Calculated properties

| compound | case | theory | remark | result |
|---|---|---|---|---|
| gaseous MoCl3(OtBu)⁻ | quartet, anion of: (tert-butoxo)trichloromolybdenum | ωB97X-D3(BJ) | - | Hirshfeld charge on the Mo atom 0.50 e; least positive Hirshfeld charge on one Cl atom -0.43 e; most positive Hirshfeld charge on one Cl atom -0.35 e; Hirshfeld charge on the tert-butoxo ligand -0.34 e; Hirshfeld spin population on the Mo atom 2.49; lowest Hirshfeld spin population on one Cl atom 0.11 |
| gaseous MoCl2(PMe3)2⁺ | quartet, cation of: dichlorobis(trimethylphosphine)molybdenum | ωB97X-D3(BJ) | a ground state's spin is unsure | Hirshfeld charge on the Mo atom 0.48 e; Hirshfeld charge on each Cl atom -0.25 e; Hirshfeld charge on each trimethylphosphine ligand 0.51 e; Hirshfeld spin population on the Mo atom 2.38; Hirshfeld spin population on each Cl atom 0.19; Hirshfeld spin population on each trimethylphosphine ligand 0.12 |
| gaseous MoCl5(OMe2)⁺ | singlet, cation of: pentachloro(dimethyl ether)molybdenum | ωB97X-D3(BJ) | - | Hirshfeld charge on the Mo atom 0.78 e; least positive Hirshfeld charge on one Cl atom -0.02 e; most positive Hirshfeld charge on one Cl atom 0.07 e; Hirshfeld charge on the dimethyl ether ligand 0.25 e |
| gaseous MoO2(OH)2 | name: dihydroxodioxomolybdenum | ωB97X-D3(BJ) | - | Hirshfeld charge on the Mo atom 1.02 e; Hirshfeld charge on each lone O on the central Mo -0.36 e; Hirshfeld charge on each hydroxo ligand -0.15 e |
| gaseous Mo(CF3)F5⁺ | doublet, rearranged, cation of: pentafluoro(trifluoromethyl)molybdenum | ωB97X-D3(BJ) | - | Hirshfeld charge on the Mo atom 1.21 e; Hirshfeld spin population on the Mo atom 0.78 |
| gaseous MoOCl2 | name: dichlorooxomolybdenum | ωB97X-D3(BJ) | - | Hirshfeld charge on the Mo atom 0.73 e; Hirshfeld charge on the O atom -0.29 e; Hirshfeld charge on each Cl atom -0.22 e; Hirshfeld spin population on the Mo atom 1.85; Hirshfeld spin population on the O atom -0.06; Hirshfeld spin population on each Cl atom 0.10 |
| gaseous MoCl4(OMe) | name: tetrachloro(methoxo)molybdenum | ωB97X-D3(BJ) | - | Hirshfeld charge on the Mo atom 0.73 e; least positive Hirshfeld charge on one Cl atom -0.22 e; most positive Hirshfeld charge on one Cl atom -0.15 e; Hirshfeld charge on the methoxo ligand 0.02 e; Hirshfeld spin population on the Mo atom 0.79; lowest Hirshfeld spin population on one Cl atom 0.05 |
| gaseous MoO2I | name: iododioxomolybdenum | ωB97X-D3(BJ) | - | Hirshfeld charge on the Mo atom 0.79 e; Hirshfeld charge on each O atom -0.34 e; Hirshfeld charge on the I atom -0.12 e; Hirshfeld spin population on the Mo atom 0.92; Hirshfeld spin population on each O atom 0.04; Hirshfeld spin population on the I atom 0.01 |
| gaseous Mo(CF3)Cl5 | name: pentachloro(trifluoromethyl)molybdenum | ωB97X-D3(BJ) | - | Hirshfeld charge on the Mo atom 0.65 e; Hirshfeld charge on the trifluoromethyl ligand -0.07 e; least positive Hirshfeld charge on one Cl atom -0.18 e; most positive Hirshfeld charge on one Cl atom -0.07 e |
| gaseous Mo(tBu)F5⁺ | doublet, in loosely held pieces, cation of: (tert-butyl)pentafluoromolybdenum | ωB97X-D3(BJ) | - | Hirshfeld charge on the Mo atom 1.11 e; least positive Hirshfeld charge on one F atom -0.24 e; most positive Hirshfeld charge on one F atom -0.15 e; Hirshfeld spin population on the Mo atom 0.79; lowest Hirshfeld spin population on one F atom 0.01; highest Hirshfeld spin population on one F atom 0.06 |
| gaseous MoO2(NEt2)⁻ | singlet, anion of: (diethylamido)dioxomolybdenum | ωB97X-D3(BJ) | - | Hirshfeld charge on the Mo atom 0.37 e; Hirshfeld charge on each O atom -0.51 e; Hirshfeld charge on the diethylamido ligand -0.35 e |
| gaseous MoCpBr | name: bromo(cyclopentadienyl)molybdenum | ωB97X-D3(BJ) | - | Hirshfeld charge on the Mo atom 0.42 e; Hirshfeld charge on the cyclopentadienyl ligand -0.15 e; Hirshfeld charge on the Br atom -0.27 e; Hirshfeld spin population on the Mo atom 1.75; Hirshfeld spin population on the cyclopentadienyl ligand 0.21; Hirshfeld spin population on the Br atom 0.04 |
| gaseous MoCpCl | name: chloro(cyclopentadienyl)molybdenum | ωB97X-D3(BJ) | - | Hirshfeld charge on the Mo atom 0.44 e; Hirshfeld charge on the cyclopentadienyl ligand -0.15 e; Hirshfeld charge on the Cl atom -0.28 e; Hirshfeld spin population on the Mo atom 1.74; Hirshfeld spin population on the cyclopentadienyl ligand 0.21; Hirshfeld spin population on the Cl atom 0.05 |
| gaseous Mo(CO)2(NO) | name: dicarbonyl(nitrosyl)molybdenum | ωB97X-D3(BJ) | - | Hirshfeld charge on the Mo atom 0.49 e; least positive Hirshfeld charge on one carbonyl ligand -0.16 e; most positive Hirshfeld charge on one carbonyl ligand -0.12 e; Hirshfeld charge on the nitrosyl ligand -0.22 e; Hirshfeld spin population on the Mo atom 0.31; lowest Hirshfeld spin population on one carbonyl ligand 0.06 |
| gaseous MoCp2H⁻ | singlet, anion of: bis(cyclopentadienyl)hydridomolybdenum | ωB97X-D3(BJ) | - | Hirshfeld charge on the Mo atom 0.26 e; Hirshfeld charge on each cyclopentadienyl ligand -0.55 e; Hirshfeld charge on the lone H on the central Mo -0.14 e |
| gaseous MoCl4(PMe3)2⁺ | doublet, cation of: tetrachlorobis(trimethylphosphine)molybdenum | ωB97X-D3(BJ) | - | Hirshfeld charge on the Mo atom 0.53 e; least positive Hirshfeld charge on one Cl atom -0.14 e; most positive Hirshfeld charge on one Cl atom -0.09 e; Hirshfeld charge on each trimethylphosphine ligand 0.47 e; Hirshfeld spin population on the Mo atom 0.83; lowest Hirshfeld spin population on one Cl atom 0.04 |
| gaseous MoOCl2⁺ | doublet, cation of: dichlorooxomolybdenum | ωB97X-D3(BJ) | - | Hirshfeld charge on the Mo atom 1.05 e; Hirshfeld charge on the O atom -0.15 e; Hirshfeld charge on each Cl atom 0.05 e; Hirshfeld spin population on the Mo atom 0.91; Hirshfeld spin population on the O atom -0.03; Hirshfeld spin population on each Cl atom 0.06 |
| gaseous MoBr(CO)4⁻ | singlet, anion of: bromotetracarbonylmolybdenum | ωB97X-D3(BJ) | - | Hirshfeld charge on the Mo atom 0.21 e; Hirshfeld charge on the Br atom -0.42 e; least positive Hirshfeld charge on one carbonyl ligand -0.26 e; most positive Hirshfeld charge on one carbonyl ligand -0.14 e |
| gaseous Mo(CO)4(PF3)⁻ | doublet, anion of: tetracarbonyl(trifluorophosphine)molybdenum | ωB97X-D3(BJ) | - | Hirshfeld charge on the Mo atom 0.05 e; Hirshfeld charge on each carbonyl ligand -0.21 e; Hirshfeld charge on the trifluorophosphine ligand -0.24 e; Hirshfeld spin population on the Mo atom 0.38; Hirshfeld spin population on each carbonyl ligand 0.16; Hirshfeld spin population on the trifluorophosphine ligand -0.01 |
| gaseous MoBr(CO)⁺ | quintet, cation of: bromo(carbonyl)molybdenum | ωB97X-D3(BJ) | - | Hirshfeld charge on the Mo atom 0.81 e; Hirshfeld charge on the Br atom -0.04 e; Hirshfeld charge on the carbonyl ligand 0.22 e; Hirshfeld spin population on the Mo atom 3.57; Hirshfeld spin population on the Br atom 0.22; Hirshfeld spin population on the carbonyl ligand 0.21 |
| gaseous Mo(acac)2⁻ | quartet, rearranged, anion of: bis(acetylacetonato)molybdenum | ωB97X-D3(BJ) | a ground state's spin is unsure | Hirshfeld charge on the Mo atom 0.50 e; Hirshfeld spin population on the Mo atom 2.62 |
| gaseous MoCl3(NMe2)⁺ | doublet, cation of: trichloro(dimethylamido)molybdenum | ωB97X-D3(BJ) | - | Hirshfeld charge on the Mo atom 0.77 e; least positive Hirshfeld charge on one Cl atom -0.04 e; most positive Hirshfeld charge on one Cl atom -0.01 e; Hirshfeld charge on the dimethylamido ligand 0.33 e; Hirshfeld spin population on the Mo atom 0.83; lowest Hirshfeld spin population on one Cl atom 0.06 |
| gaseous MoMe(CO)⁺ | quintet, cation of: carbonyl(methyl)molybdenum | ωB97X-D3(BJ) | - | Hirshfeld charge on the Mo atom 0.83 e; Hirshfeld charge on the methyl ligand -0.03 e; Hirshfeld charge on the carbonyl ligand 0.20 e; Hirshfeld spin population on the Mo atom 3.67; Hirshfeld spin population on the methyl ligand 0.08; Hirshfeld spin population on the carbonyl ligand 0.25 |
| gaseous MoO(Me-amd)2⁻ | doublet, anion of: bis(N,N'-dimethylacetamidinato)oxomolybdenum | ωB97X-D3(BJ) | the ion is at best metastable | Hirshfeld charge on the Mo atom 0.61 e; Hirshfeld charge on the O atom -0.47 e; least positive Hirshfeld charge on one N,N'-dimethylacetamidinato ligand -0.80 e; most positive Hirshfeld charge on one N,N'-dimethylacetamidinato ligand -0.34 e; Hirshfeld spin population on the Mo atom 0.08; Hirshfeld spin population on the O atom 0.03 |
| gaseous MoO(Me-amd)2⁺ | doublet, cation of: bis(N,N'-dimethylacetamidinato)oxomolybdenum | ωB97X-D3(BJ) | - | Hirshfeld charge on the Mo atom 0.91 e; Hirshfeld charge on the O atom -0.28 e; Hirshfeld charge on each N,N'-dimethylacetamidinato ligand 0.18 e; Hirshfeld spin population on the Mo atom 0.92; Hirshfeld spin population on the O atom -0.04; Hirshfeld spin population on each N,N'-dimethylacetamidinato ligand 0.06 |
| gaseous MoBr⁻ | septet, anion of: molybdenum monobromide | ωB97X-D3(BJ) | - | Hirshfeld charge on the Mo atom -0.46 e; Hirshfeld charge on the Br atom -0.54 e; Hirshfeld spin population on the Mo atom 5.84; Hirshfeld spin population on the Br atom 0.16 |
| gaseous MoMeCl5⁺ | doublet, rearranged, cation of: pentachloro(methyl)molybdenum | ωB97X-D3(BJ) | - | Hirshfeld charge on the Mo atom 0.70 e; least positive Hirshfeld charge on one Cl atom 0.00 e; most positive Hirshfeld charge on one Cl atom 0.09 e; Hirshfeld spin population on the Mo atom 0.76; lowest Hirshfeld spin population on one Cl atom 0.01; highest Hirshfeld spin population on one Cl atom 0.09 |
| gaseous Mo(CO)5⁺ | doublet, cation of: pentacarbonylmolybdenum | ωB97X-D3(BJ) | - | Hirshfeld charge on the Mo atom 0.48 e; least positive Hirshfeld charge on one carbonyl ligand 0.09 e; most positive Hirshfeld charge on one carbonyl ligand 0.11 e; Hirshfeld spin population on the Mo atom 0.73; lowest Hirshfeld spin population on one carbonyl ligand 0.04; highest Hirshfeld spin population on one carbonyl ligand 0.11 |
| gaseous MoCl5(NHMe2)⁻ | triplet, anion of: pentachloro(dimethylamine)molybdenum | ωB97X-D3(BJ) | - | Hirshfeld charge on the Mo atom 0.53 e; least positive Hirshfeld charge on one Cl atom -0.36 e; most positive Hirshfeld charge on one Cl atom -0.27 e; Hirshfeld charge on the dimethylamine ligand 0.04 e; Hirshfeld spin population on the Mo atom 1.64; lowest Hirshfeld spin population on one Cl atom 0.04 |
| gaseous MoBr4 | name: molybdenum tetrabromide | ωB97X-D3(BJ) | - | Hirshfeld charge on the Mo atom 0.49 e; Hirshfeld charge on each Br atom -0.12 e; Hirshfeld spin population on the Mo atom 1.55; Hirshfeld spin population on each Br atom 0.11 |
| gaseous Mo(PF3)⁺ | sextet, cation of: (trifluorophosphine)molybdenum | ωB97X-D3(BJ) | - | Hirshfeld charge on the Mo atom 0.70 e; Hirshfeld charge on the trifluorophosphine ligand 0.30 e; Hirshfeld spin population on the Mo atom 4.78; Hirshfeld spin population on the trifluorophosphine ligand 0.22 |
| gaseous MoF5(NHtBu) | name: (tert-butylamido)pentafluoromolybdenum | ωB97X-D3(BJ) | - | Hirshfeld charge on the Mo atom 1.04 e; least positive Hirshfeld charge on one F atom -0.24 e; most positive Hirshfeld charge on one F atom -0.18 e; Hirshfeld charge on the tert-butylamido ligand 0.08 e |